Compound, System, Functional, "O-H(surf)···F hydrogen bond length (shortest, H···F) [Å]", Maximum adsorption-induced Si–F bond length change [Å]
SiMe3F adsorbed on α-cristobalite SiO2(101) with 4.9 single silanols per nm², "molecular adsorbate, areal density 0.61 nm⁻²", r2SCAN+rVV10, 1.78, 0.035